{"compound": "DyPSe3S", "space_group": "P-1", "system": "F on S's site", "method": "DD-RSH-CAM", "remark": "4f levels left out", "(0/+) charge transition level above the VBM [eV]": 1.03, "(0/+) charge transition level below the CBM [eV]": 1.52, "(−/0) charge transition level above the VBM [eV]": 1.42, "(−/0) charge transition level below the CBM [eV]": 1.13}
{"compound": "TlGaI4", "space_group": "P21/c", "system": "(010) surface, ending in I (out of GaI) over I, I, Ga (out of GaI), I, Tl, Tl, I, GaI, I, I, I, I, GaI and I, from the bulk band edges", "method": "r²SCAN+rVV10", "IP [eV]": 6.5}
{"compound": "hafnium cobalt phosphide (HfCoP)", "space_group": "Pnma, No. 62", "system": "(100) surface plane, top layer P, then Co", "method": "r²SCAN", "electron work function [eV]": 4.7}
{"compound": "NbSn₂ intermetallic", "space_group": "Fddd, No. 70", "system": "(011) surface plane, top layer Sn, then Nb, Sn, Sn and Nb", "method": "r²SCAN", "mean tensile surface stress (τ11 + τ22)/2 [N/m]": 1.3}
{"compound": "Cr(SO₄)F", "space_group": "C2/c, No. 15", "system": "(001) surface plane, top layer half a plane of Cr, then O, from the bulk band edges", "method": "r²SCAN+U", "CBM depth below vacuum [eV]": 6.1}
{"compound": "Sc2In", "space_group": "P63/mmc", "system": "(10-10) surface, ending in half a plane of Sc over ScIn", "method": "r²SCAN", "E_surf [J/m2]": 1.4}
{"compound": "Ta5Si1.5Ge1.5", "space_group": "I4/mcm", "system": "random alloy", "method": "r²SCAN", "ΔE_mix [meV per atom]": 2.4, "regular-solution coefficient of the mixing energy [eV per shared site]": 0.025, "ρ_calc [g cm⁻³]": 13.58, "excess volume relative to Vegard's law [%]": 0.0}
{"compound": "magnesium tantalum oxide (Mg₂Ta₂O₇)", "space_group": "P1̄, No. 2", "system": "(001) surface plane, top layer O, then O and Ta", "method": "r²SCAN", "energy of filled surface states above the top of the valence band [eV]": 0.49, "mean tensile surface stress (τ11 + τ22)/2 [N/m]": 0.9}